Calculations on CrO2 in #60 with r2SCAN+U yield a shear modulus μ of 123 GPa and a Young's modulus of 314 GPa.

Calculations on Mn3CrO2F4 in Ibca with r2SCAN+U yield a crystal density of 4.26 g/cc.

Calculations on SrCu3SbO5 in C2/m with r2SCAN yield a crystal density of 5.41 g/cc, an energy relative to competing phases of 135 meV per atom and an E_coh per atom of 4.40 eV atom⁻¹.

With r2SCAN+D4, we obtain for Ac2PtBiSb in #187 a mean atomic volume of 32.3 Å3/atom.

Calculations on Mg3Bi2 in R-3 with HSE06 yield a theoretical minimum vertical gap between the valence and conduction bands of 0.65 eV.

Calculations on Rh2WO7 in P21 with r2SCAN+rVV10 (remark: the magnetic order is undecided) yield a total magnetic moment per atom of 0.16 μB/atom.

Calculations on Ti2FeCoSi in Imm2 with r2SCAN yield a mean atomic volume of 13.6 Å3/atom.

Calculations on SiCN2 in #31 with r2SCAN yield a formation energy from the elements of -0.04 eV atom⁻¹.

With r2SCAN+U, we obtain for Cs3Fe3Ru4O16 in #215 a formation energy from the elements of -1.50 eV atom⁻¹.

Calculations on Li2HgS2 in P-4m2 with HSEsol yield a formation energy from the elements of -0.95 eV atom⁻¹.

Calculations on VI2 in Pnnm with r2SCAN+U+rVV10 yield a total magnetic moment per atom of 1.00 μB/atom.

Calculations on MgSiO2(CO3) in #4 with r2SCAN+rVV10 yield a theoretical electronic band gap of 5.50 eV.

With r2SCAN, we obtain for Ca3RuCu2 in Pnma a formation energy from the elements of -0.04 eV atom⁻¹.

With r2SCAN, we obtain for perovskite YGaO3 in #62 (non-spin-polarized) a theoretical minimum vertical gap between the valence and conduction bands of 4.81 eV.

With r2SCAN+U, we obtain for YFeSc2O6 in #33 a total magnetic moment per atom of 0.00 μB/atom.

With r2SCAN+rVV10, we obtain for Sn2NbSiS6 in R-3m (remark: the magnetic order is undecided) a total magnetic moment per atom of 0.03 μB/atom.

With r2SCAN+rVV10, we obtain for Zn4PF5 in #157 a mean atomic volume of 19.1 Å3/atom.

With r2SCAN+U, we obtain for CoRuO2(BO3) in #14 a total magnetic moment per atom of 0.12 μB/atom.

Calculations on Li3FeO4 in #31 with r2SCAN+U yield a crystal density of 2.84 g/cc and an energy relative to competing phases of 119 meV per atom.

With r2SCAN+rVV10, we obtain for KGaSn7 in #215 a crystal density of 5.32 g/cc, an energy relative to competing phases of 125 meV per atom, an E_coh per atom of 3.14 eV atom⁻¹ and a total density of states (TDOS) at E_F of 0.03 per eV per atom.

Calculations on Bi2NiO5 in #2 with r2SCAN+U+rVV10 yield a crystal density of 9.59 g/cc and an energy relative to competing phases of 56 meV per atom.

Calculations on Co2FeSe3 in #167 with r2SCAN+rVV10 (remark: the magnetic order is undecided) yield a largest atomic magnetic moment of 3.35 Bohr magnetons, a saturation magnetisation μ_0M_s of 0.00 T and a spin polarization ratio at the Fermi energy (absolute value) of 0.00 %.

Calculations on NiAl2O5 in #12 with r2SCAN+U yield a mean atomic volume of 9.8 Å3/atom.

Calculations on Li2NbV4Mo7N16 in Amm2 with r2SCAN yield a formation energy from the elements of -0.88 eV atom⁻¹.

With r2SCAN+rVV10, we obtain for Ag4MnO3S in #1 a largest atomic magnetic moment of 4.22 Bohr magnetons, a saturation magnetisation μ_0M_s of 0.00 T, a spin polarization ratio at the Fermi energy (absolute value) of 3 % and an energetic preference for ferromagnetism over the lowest-lying alternative ordering of -28 meV per magnetic atom.

Calculations on NiAlAsSe in #29 with r2SCAN+rVV10 yield a mean atomic volume of 20.4 Å3/atom.

With r2SCAN, we obtain for Ba3IrO5 in #90 a crystal density of 6.92 g/cc, an energy relative to competing phases of -3 meV per atom and an E_coh per atom of 5.34 eV atom⁻¹.

Calculations on TiCrGe in #189 (double counting: fixed, bands: r2scan, kelvin: 600) with r2SCAN+DMFT at 600 K with a fixed double counting yield a minimum of the magnetic-ion character at the VBM and at the CBM (DMFT, 0 if gapless or if the gap is set by a wide band) of 0.00 %.

Calculations on CoTiO3F in #9 with r2SCAN+U yield a shear modulus μ of 83 GPa and a Young's modulus of 218 GPa.

Calculations on InOsO4 in #109 with HSE06 yield a largest atomic magnetic moment of 1.28 Bohr magnetons, a saturation magnetisation μ_0M_s of 0.00 T and an energetic preference for ferromagnetism over the lowest-lying alternative ordering of -150 meV per magnetic atom.

With r2SCAN+rVV10, we obtain for CuPtMo2S6 in #20 (remark: the magnetic order is undecided) a total magnetic moment per atom of 0.05 μB/atom.

Calculations on a (010) slab of ThVO4 in #36 with r2SCAN yield an ionization energy of 5.38 eV.